* KBaP [P-62m]: r²SCAN formation enthalpy -0.83 eV/atom
* As<sub>16</sub>S<sub>17</sub> [P2]: HSE06+D3 formation enthalpy -0.10 eV/atom
* SrMgH<sub>4</sub> [Cmc2<sub>1</sub>]: r²SCAN formation enthalpy -0.49 eV/atom
* Sr<sub>2</sub>InN [Cmcm]: r²SCAN formation enthalpy -0.65 eV/atom
* Ca2V3O8 [C2/m]: r2SCAN+U formation enthalpy -2.84 eV/atom
* Cu2ZnSnSe2S2 [Fmm2]: r²SCAN formation enthalpy -0.52 eV/atom
* LiCaPO<sub>4</sub> [P6<sub>1</sub>]: r²SCAN formation enthalpy -2.91 eV/atom
* RbNa<sub>2</sub>FeO<sub>3</sub> [Pnma]: r2SCAN+U formation enthalpy -1.68 eV/atom